Computed values

We ran rev-vdW-DF2 on the band of the symmetric C-H stretch of CH3 bonded to Si (3 modes per cell) at the reacting site after the step O-H* + SiMe3Cl → O-SiMe3* + HCl on amorphous SiO2 with 4.1 OH/nm² (1.5 nm² cell) (remark: one small patch, and a learned potential made the glass; the product may have lower forms) and found that its mean bond distance of the stretching bonds is 1.103 angstrom.